Simulation summary

α-quartz GeO2 (P3121, #152), nitrogen-yttrium pair (NO–YGe), charge 0, spin 1, about C1 symmetry, nucleus: Y with 5 O at 2.04 to 2.84 Å and 1 N at 2.56 Å, part of the defect, 2.56 Å from the atom with the most spin; DFT-HSE06 (remark: the isotropic part lacks core polarization); ⁸⁹Y hyperfine A-tensor eigenvalue of smallest magnitude: 0.37 MHz; intermediate-magnitude principal value of the ⁸⁹Y hyperfine tensor: 1.05 MHz; largest-magnitude principal value of the ⁸⁹Y hyperfine tensor: 1.12 MHz